Calculated properties

crystal, symmetry, method, result
Nb2Rh2GaBi, "I-42d, #122", r2SCAN shifted to the HSE06 gap, ordinary refractive index at 589 nm 6.43; refractive index at 589 nm for light polarized along c 5.92
CdSb2O6, P-31m, r2SCAN shifted to the HSE06 gap, ordinary refractive index at 589 nm 1.96; refractive index at 589 nm for light polarized along c 1.90
Sr2FeO3Cl, "P4/nmm, #129", r2SCAN+U shifted to the HSE06 gap, ordinary refractive index at 589 nm 2.01; refractive index at 589 nm for light polarized along c 1.96
Tl2In2CrCl6, C2/m, r2SCAN+U+rVV10 shifted to the HSE06 gap, principal index of refraction at λ = 589 nm with vibration direction 44° from c 2.08; principal refractive index at 589 nm (28° from a) 2.09; refractive index at 589 nm for light polarized along b 2.19
CsHg2MnBr8, "P-1, #2", r2SCAN+U+rVV10 shifted to the HSE06 gap, principal refractive index at 589 nm (46° from a) 1.69; principal index of refraction at λ = 589 nm with vibration direction 24° from c 2.08; refractive index n at 41° from [010] (λ = 589 nm) 2.73
C19H24Cl2N2O9, "P1, #1", r2SCAN+rVV10 shifted to the HSE06 gap, principal index of refraction at λ = 589 nm with vibration direction 54° from c 1.61; refractive index n at 35° from [010] (λ = 589 nm) 1.74; principal refractive index at 589 nm (29° from a) 1.83
Ba2Ag2S3, "C2/m, #12", r2SCAN+rVV10 shifted to the HSE06 gap, principal refractive index at 589 nm (8° from a) 2.64; refractive index at 589 nm for light polarized along b 2.67; index of refraction at 589 nm almost perpendicular to the ab-plane 2.72
LiTl2TaS4, "C2, #5", r2SCAN+rVV10 shifted to the HSE06 gap, refractive index at 589 nm for light polarized along b 2.72; principal index of refraction at λ = 589 nm with vibration direction 12° from c 2.75; principal refractive index at 589 nm (53° from a) 2.77
CsCuF5, Immm, r2SCAN shifted to the HSE06 gap, refractive index along the a axis at 589 nm 3.86; refractive index at 589 nm for light polarized along b 1.91; refractive index at 589 nm for light polarized along c 1.92
Sr3Th3UN8, "R-3m, #166", r2SCAN shifted to the HSE06 gap + SOC, ordinary refractive index at 589 nm 2.81; refractive index at 589 nm for light polarized along c 2.45
orthorhombic bismuth chromite, -, r2SCAN+U shifted to the HSE06 gap, refractive index along the a axis at 589 nm 2.63; refractive index at 589 nm for light polarized along b 2.65; refractive index at 589 nm for light polarized along c 2.66
K2TiP2, "Ibam, #72", r2SCAN+rVV10 shifted to the HSE06 gap, refractive index along the a axis at 589 nm 2.80; refractive index at 589 nm for light polarized along b 2.73; refractive index at 589 nm for light polarized along c 1.69
SrIn2P2, "R-3m, #166", r2SCAN+rVV10 shifted to the HSE06 gap, ordinary refractive index at 589 nm 3.63; refractive index at 589 nm for light polarized along c 3.80
Na2LaYF8, I-4m2, r2SCAN shifted to the HSE06 gap, ordinary refractive index at 589 nm 1.47; refractive index at 589 nm for light polarized along c 1.48
CrSb2F12, "P-1, #2", r2SCAN+U+rVV10 shifted to the HSE06 gap, principal index of refraction at λ = 589 nm with vibration direction 20° from c 1.51; refractive index n at 14° from [010] (λ = 589 nm) 1.52; principal refractive index at 589 nm (45° from a) 1.61
Ba2WO3F4, "Cc, #9", r2SCAN shifted to the HSE06 gap, refractive index at 589 nm for light polarized along b 1.76; index of refraction at 589 nm almost perpendicular to the ab-plane 1.81; principal refractive index at 589 nm (3° from a) 1.82
Ti2O3 (titanium(III) oxide), "Cm, #8", r2SCAN+U shifted to the HSE06 gap, principal refractive index at 589 nm (26° from a) 2.44; refractive index n at 26° from [010] (λ = 589 nm) 2.53; principal index of refraction at λ = 589 nm with vibration direction 14° from c 2.65
La2WO6, "Pmn2_1, #31", r2SCAN shifted to the HSE06 gap, refractive index along the a axis at 589 nm 2.12; refractive index at 589 nm for light polarized along b 2.11; refractive index at 589 nm for light polarized along c 2.11
NaCuHfSeS2, Cmcm, r2SCAN shifted to the HSE06 gap, refractive index along the a axis at 589 nm 2.97; refractive index at 589 nm for light polarized along b 2.80; refractive index at 589 nm for light polarized along c 3.36
BiTiAsO5, "P-1, #2", r2SCAN+rVV10 shifted to the HSE06 gap, principal index of refraction at λ = 589 nm with vibration direction 20° from c 2.21; refractive index n at 35° from [010] (λ = 589 nm) 2.31; principal refractive index at 589 nm (49° from a) 2.38
RbTlZrS3, "P2_1/m, #11", r2SCAN+rVV10 shifted to the HSE06 gap, principal refractive index at 589 nm (5° from a) 2.65; index of refraction at 589 nm almost perpendicular to the ab-plane 2.95; refractive index at 589 nm for light polarized along b 2.96
C22H28Br2N4O2PdS2, P-1, r2SCAN+rVV10 shifted to the HSE06 gap, principal refractive index at 589 nm (32° from a) 1.67; refractive index n at 61° from [010] (λ = 589 nm) 2.01; principal index of refraction at λ = 589 nm with vibration direction 24° from c 2.06
KZnVCl6, "C2/c, #15", r2SCAN+U+rVV10 shifted to the HSE06 gap, principal index of refraction at λ = 589 nm with vibration direction 20° from c 1.76; principal refractive index at 589 nm (21° from a) 1.80; refractive index n at 5° from [010] (λ = 589 nm) 1.81
MgCd2Cl6, "C2/m, #12", r2SCAN+rVV10 shifted to the HSE06 gap, principal refractive index at 589 nm (38° from a) 1.80; refractive index at 589 nm for light polarized along b 1.84; principal index of refraction at λ = 589 nm with vibration direction 48° from c 1.85